DFT results

compound  symmetry  functional  calculated band gap [eV]
NaLaGd6Zr2N10  P-6m2, No. 187  hybrid DFT (HSE06)  0.7